Task: estimate the CCSD(T) at the basis limit result for a single molecule of H<sub>2</sub>(H<sub>3</sub>C)Si-OSiH<sub>3</sub>.
Answer: reaction energy with an F atom -0.918 eV

Q: What does ωB97M-V (PySCF) give for a single molecule of H<sub>2</sub>(H<sub>3</sub>C)Si-OH?
A: The reaction energy with an F atom is -1.194 eV.